{"formula": "zinc-blende gallium arsenide", "sg": "F-43m, no. 216", "case": "As_{Ga}–C_{As} center, charge +1", "xc": "DFT (r2SCAN)", "Bader charge of As (one atom 1.0 Å from the defect's centre) [e]": 0.35, "Bader charge of Ga (mean over 3 atoms 2.6 Å from the defect's centre) [e]": 0.80, "Bader charge of As (mean over 3 atoms 3.1 Å from the defect's centre) [e]": -0.45, "Bader charge of As (mean over 6 atoms 4.1 Å from the defect's centre) [e]": -0.67, "Bader charge of As (mean over 2 atoms 4.8 Å from the defect's centre) [e]": -0.66, "Bader charge of Ga (mean over 3 atoms 5.2 Å from the defect's centre) [e]": 0.66}